Simulation summary

| formula | space group | theory | remark | enthalpy of formation [eV/atom] |
|---|---|---|---|---|
| TaNbAsP | Imm2 | PET-OMat-S (machine-learned potential) | - | -0.77 |
| Cs2K2AuCl3 | P4/mmm | r2SCAN+SOC | - | -1.69 |
| HfVCN | P-6m2 | mBEEF | doubtful: it includes the strain energy of another functional's geometry | -0.96 |
| RuRh2Pt | I-4m2 | r2SCAN | - | 0.01 |